formula; symmetry; system; method; remark; result
low-cristobalite SiO₂(101) (single-silanol coverage: 4.9 nm⁻²); -; "band of the Mo-O stretch of O bonded to Mo and Si (mixed with the Si-O stretch of O bonded to Mo and Si; one mode per cell) at the reacting site before the step O-MoCl4* + SiH4 → O-MoHCl3* + SiH3Cl (earlier: MoCl5 binds at O-H and loses Cl as HCl), A_cell = 1.6 nm²"; rev-vdW-DF2; such values missed their lab check in r2SCAN+rVV10; harmonic frequency 928 cm^-1
Ru(0001) with hcp-site O at one-quarter-monolayer coverage in a (2×2) arrangement; -; "band of the antisymmetric C-H stretch of CH3 bonded to C (mixed with the antisymmetric C-H stretch of CH2 bonded to C and Zn; the lower in wavenumber of 2 such; 3 modes per cell) at the reacting site after the step ZnEt2 → ZnEt* + Et*, A_cell = 1.0 nm²"; r²SCAN+rVV10; "such values missed their lab check in r2SCAN+rVV10; the product may have lower forms"; "intensity-weighted ⟨ν̃_harm⟩ 3049 cm^-1; anharmonicity-corrected wavenumber (Morse model) 2918 cm^-1; harmonic wavenumber after deuteration (H → D) 2257 cm^-1"
hydroxylated m-HfO₂(-111) (2.3 terminal OH and 2.3 μ-OH per nm²); -; band of the Mo-O stretch of O bonded to Hf and Mo (one mode per cell) at the reacting site after the step O-MoO2Cl* + H2O → O-MoO2(OH)* + HCl (earlier: MoO2Cl2 binds at O-H and loses Cl as HCl), A_cell = 1.3 nm²; rev-vdW-DF2; "such values missed their lab check in r2SCAN+rVV10; the product may have lower forms"; harmonic frequency 801 cm^-1
zinc-blende GaAs; F-43m; Ga on As's site next to interstitial Li, charge 0, Cs but nearly C3v symmetry, local vibrational mode: the 2nd highest of 4; RPBE at r²SCAN's lattice; -; harmonic frequency calculated in the 64-atom host supercell with one k-point 348 cm^-1
wurtzite AlN; -; Nᵢ, charge 0, Cs symmetry, local vibrational mode: the only one, mainly a stretch of N-N; PBEsol at r²SCAN's lattice; -; harmonic vibrational frequency 1230 cm^-1
amorphous InGaZnO₄ with a surface OH density of 6.9 nm⁻²; -; band of the antisymmetric deformation of CH3 bonded to N (4 modes per cell) at the reacting site before the step O-H* + O-SiMe2(NMe2)* → (O)2SiMe2* + HNMe2 (earlier: SiMe2(NMe2)2 binds at O-H and loses NMe2 as HNMe2), A_cell = 1.2 nm²; rev-vdW-DF2; "such values missed their lab check in r2SCAN+rVV10; one small patch, and a learned potential made the glass"; intensity-weighted ⟨ν̃_harm⟩ 1440 cm^-1
hydroxylated α-Al₂O₃(0001) surface with 15.3 bridging OH groups per nm²; -; "band of the scissor of CH2 bonded to two C (mixed with the bend of CH bonded to two C and Ru; 2 modes per cell) at the reacting site after the step Ru(chd)(CO)3 → Ru(chd)(CO)2* + CO (chd = 1,3-cyclohexadiene), A_cell = 1.4 nm²"; rev-vdW-DF2; "such values missed their lab check in r2SCAN+rVV10; the product may have lower forms"; intensity-weighted ⟨ν̃_harm⟩ 1446 cm^-1
zincblende AlAs; F-43m, #216; C_As, charge -1, Td symmetry, local vibrational mode: the 2nd highest of 4, mostly of atoms other than the defect's C, 3-fold degenerate, in a phonon gap; RPBE at r²SCAN's lattice; its lab check passed, but had no case like this; harmonic frequency calculated in the 64-atom host supercell with one k-point 310 cm^-1
rocksalt MgO; -; Ti_Mg-Hᵢ complex, charge -1, C3v symmetry, local vibrational mode: the 2nd highest of 2, 2-fold degenerate; r2SCAN; -; "harmonic vibrational frequency 1621 cm^-1; harmonic vibrational frequency of the deuterated defect (H → D) 1165 cm^-1"
CuAu-I ordered InGaAs₂; -; Si_Ga-Zn_Ga complex, In and Ga in alternate (001) planes (the real alloy is mostly random), charge 0, Cs symmetry, local vibrational mode: the 2nd highest of 3, mainly a stretch of As-Si; r2SCAN; -; "harmonic vibrational frequency 346 cm^-1; harmonic frequency calculated in the 64-atom host supercell with one k-point 348 cm^-1; harmonic frequency with the defect's ²⁸Si replaced by ³⁰Si 336 cm^-1"
Mo(110), with half a layer of O in threefold hollows (2×1); -; band of the wag of NH2 bonded to Mo and N (one mode per cell) at the reacting site after the step N2H4 → NHNH2* + H* (N2H4 dissociates at a bond to H), 1.1 nm² cell; rev-vdW-DF2; "such values missed their lab check in r2SCAN+rVV10; the product may have lower forms"; harmonic frequency 1074 cm^-1
otherwise H-covered Si(111); -; band of the bend of SiH bonded to three Si (2 modes per cell) at the reacting site after the step SiH2Cl2(g) → SiH2Cl* + Cl* (at two neighbouring top atoms (bare Si and bare Si)), 1.2 nm² cell; rev-vdW-DF2; the product may have lower forms; intensity-weighted ⟨ν̃_harm⟩ 602 cm^-1